[r2SCAN] ScHf5N6 (C2/m), dilute Se solute: E_sol(Se_N) = 1.56 eV, solution energy of Se on the N site at saturation = 4.17 eV, Se_N defect relaxation volume ΔV_rel = 15.6 Å^3
[r2SCAN] ZrTi3N4 (Cmmm), dilute Se solute: E_sol(Se_N) = 1.50 eV, solution energy of Se on the N site at saturation = 3.62 eV, Se_N defect relaxation volume ΔV_rel = 15.4 Å^3
[r2SCAN] Zr2GaN (P63/mmc), dilute Se solute: E_sol(Se_N) = 0.28 eV, solution energy of Se on the N site at saturation = 2.81 eV, Se_N defect relaxation volume ΔV_rel = 17.0 Å^3